Simulation summary

r²SCAN ΔSCF predicts that an O atom (bonded to 3 Hf at 2.02 to 2.17 Å; 4.4 Å into the monoclinic HfO2(010) from the electrode's outer plane) in a stack of monoclinic HfO2(010) between Mo(110) electrodes (remark: atoms' shifts narrowly missed their lab check; one small model of the interface; the shift's zero is unsure by a few tenths of an eV) has an O 1s binding energy shift relative to the average in monoclinic HfO2(010) at 3 to 5.5 Å from the metal of -0.37 eV. r2SCAN predicts that the As-H pair (As_N–H_i) in gallium(III) nitride (most favourable atomic arrangement for each defect charge) (remark: not checked against measurements) has a P_min (q = +1, EF at VBM), lowest principal value of the elastic dipole tensor Pij (P > 0 for expansion) of 20.4 eV, an elastic dipole tensor, middle principal component, q = +1, EF at VBM, positive if the defect expands the lattice of 29.1 eV and a largest eigenvalue of the defect force-dipole tensor at charge +1, with the Fermi level at the valence band edge (positive when the defect expands the lattice) of 34.2 eV. PBEsol gives Sr-site-substituted SrTiO3 in the perovskite structure (4 Ca per 8 f.u.) (one quasi-random cell, (001) film clamped to the lattice of SrMoO3, space group Pm, pseudocubic axes a ≤ b) (remark: the same calculation in r2SCAN+rVV10 missed its lab check; the perovskite cell's tilts and polarity may come from its cation order; for one orientation of the dopants; the cell is polar, so this may be a frozen ferroelectric's response; r2SCAN+rVV10 missed a lab check of how strain shifts anatase's soft mode; omits the quantum motion that keeps real SrTiO3 non-polar) a soft-mode frequency along the a axis of 120 cm⁻¹, a soft-mode frequency ωs in the b direction of 70 cm⁻¹, a soft-mode wavenumber along c of 104 cm⁻¹, a ratio of the soft-mode dielectric strength to the ionic permittivity along a of 0.10, a fractional soft-mode contribution to ε_ion along b of 0.38 and a Δε_soft/ε_ion along c of 0.19. rev-vdW-DF2 gives the CH3CH + O → CH2CH + OH reaction with all species adsorbed on Mo(111) a dTS(C-H), breaking bond of 1.44 Å, a H–O distance in the transition state, forming bond of 1.20 Å, a magnitude of the TS imaginary frequency with the slab atoms held fixed of 1442 cm⁻¹, a net Bader charge of the adsorbate at the transition state of -1.59 e and a ZPE correction to the forward barrier of -0.13 eV. optB88-vdW//rev-vdW-DF2 gives RhO(hfac) adsorbed on Rh(111) (hfac: hexafluoroacetylacetonate) (remark: the same calculation in rev-vdW-DF2 missed its lab check) an E_form (ref. Rh(s), H2O(g), CH4(g), HF(g), H2(g)) of 9.28 eV. r²SCAN+rVV10 gives tetrakis(ethylmethylamido)hafnium adsorbed on a full inhibitor layer of acetylacetone (enol) (bound by Hacac + OH* → C5H7O2* + H2O; 3.3 per nm²), less one molecule per cell, on amorphous HfO2 film surface with an areal OH density of 6.7/nm² (1.19 nm² periodic slab model) (remark: crowded by its periodic images; one patch of a glass that a learned potential made) a nearest-neighbor distance from the molecule's Hf to inhibitor H of 3.04 Å, a Hf height of the precursor above the pristine layer's top heavy atom of 1.3 Å and a total Bader charge of the adsorbed molecule of 0.02 e. HSE06 ΔSCF gives an O atom (bonded to 2 Si at 1.63 to 1.64 Å with an angle of 144°; 3.4 Å from the defect's centre; 0.5 Å into the amorphous SiO2 from the interface) at a Si dangling bond (backed by three Si, a centre of the Pb family) (charge +1; 1.3 Å into the Si from the interface) in a stack of nitrided SiO2 film on the Si(110) substrate (remark: atoms' shifts narrowly missed their lab check; one small model of the interface) a core-level shift (CLS) of O 1s from its mean binding energy inside the pristine (defect-free) amorphous SiO2 of -0.18 eV. r²SCAN-D4/SMD//B3LYP-D4 gives the aqueous cleavage of the Si-C bond of Si(OH)3-C2H5 (a cluster model of a low-k film, as made or after a plasma) by HF (3 further explicit waters, etchant at 1 mol/L, associative path) (remark: this method missed its lab check; the change with temperature is unreliable) a log10 of the pseudo-first-order Eyring rate constant per bond in s⁻¹ at 80 °C and 1 mol/L etchant of -10.4. HSE06 predicts that the B-B pair (B_Si–B_Si) in 4H-silicon carbide (most favourable atomic arrangement for each defect charge) (remark: not checked against measurements) has a P_min (q = -1, EF at VBM), lowest principal value of the elastic dipole tensor Pij (P > 0 for expansion) of -18.7 eV, an elastic dipole tensor, middle principal component, q = -1, EF at VBM, positive if the defect expands the lattice of -15.9 eV and a largest eigenvalue of the defect force-dipole tensor at charge -1, with the Fermi level at the valence band edge (positive when the defect expands the lattice) of -9.9 eV. LDA predicts that BaTiO3 crystallized in a perovskite lattice ((111) film clamped to the lattice of SrRuO3, space group R3m, pseudocubic axes a ≤ b ≤ c, single domain at 0 K and fixed strain) (remark: the same calculation in r2SCAN+rVV10 missed its lab check; seems to include a switch that may be irreversible; the cell is polar, so this may be a frozen ferroelectric's response; r2SCAN+rVV10 missed a lab check of how strain shifts anatase's soft mode) has an induced polarization along the film normal at E = 1 MV/cm (softer bias polarity) of 47.56 μC/cm2 and an out-of-plane energy storage density at 1 MV/cm (softer polarity) of 3.80 J/cm³. LC-ωPBE-D3(BJ)/SMD//B3LYP-D4 with no outer waters gives the aqueous conversion of [Cu(C4H4O4)(H2O)5] (octahedral, doublet, ligand bound by 1 carboxyl O) to [Cu(C4H4O4)(H2O)3] (square pyramidal, doublet, ligand bound by 2 carboxyl O) (balanced by liquid water; ligand, in any protonation state: succinate) (remark: not checked against measurements) a ΔG⦵ at 25 °C of -8.0 kJ/mol. r²SCAN ΔSCF on r²SCAN+rVV10 geometries predicts that a Hf atom (in C7H20HfN3; bonded to 3 N, and to 2 O of the surface) of the adsorbed product of the step O-Hf(NEtMe)3* + MeNH2 → O-Hf(NHMe)(NEtMe)2* + HNEtMe (earlier: Hf(NEtMe)4 binds at O-H and loses NEtMe as HNEtMe) on α-cristobalite SiO2(101) surface with 4.9 single silanol groups per nm² (at a coverage of 0.61/nm²) (remark: its lab check passed, but had no case like this; its calibration, in a metal, may not carry over; the product may have lower forms; less sure for a transition metal in a compound) has a BE(Hf 4f7/2) relative to E_vac of the surface prior to adsorption (single-line experimental calibration) of 20.98 eV. ωB97X-D3(BJ) predicts that gaseous P4 (name: tetraphosphorus) has a phosphorus-phosphorus bond distance of 2.166 Å. r²SCAN+rVV10 gives the Pt(111)/w-Al0.67Sc0.33N(0001)/Pt(111) capacitor in short circuit (8 cation planes thick, ordered alloy with zigzag chains of the rarer cation, fcc Pt strained to fit the film, abrupt single-domain model, with 1/3 N removed for each outermost cation at its top interface, polarized away from the top interface, at the interface that the polarization points toward) (remark: not checked against measurements) a film–electrode spacing, measured from the outermost cations to the first electrode plane of 2.41 Å, an intralayer buckling of the electrode's 1st layer of 0.08 Å, a Bader charge summed over the near half of the electrode, per interface area of -5.35 e/nm², an average net Bader charge of the outermost N in the film of -2.18 e and a max. height of film N above the film's terminating cation layer of -0.48 Å. ωB97M-V/SMD//B3LYP-D4 with no outer waters predicts that the aqueous species C2H4O2 (singlet, protonated at carboxyl O; ligand, in any protonation state: acetate) has an IAO partial charge of the most negatively charged donor atom of -0.61 e and a net atomic charge of the most positive H from IAO population analysis of 0.427 e. LDA gives wurtzite AlN co-doped with In (4.17% of cation sites) and Lu (4.17% of cation sites) (zero stress, one Al44In2Lu2N48 special quasirandom structure (SQS), single-domain) (remark: not checked against measurements) a piezoelectric modulus e33 of 1.69 C/m2, a piezoelectric modulus e31 of -0.67 C/m2, a piezoelectric modulus e15 of -0.36 C/m2 and a piezoelectric stress constant e31,f of a clamped thin film of -1.25 C/m2.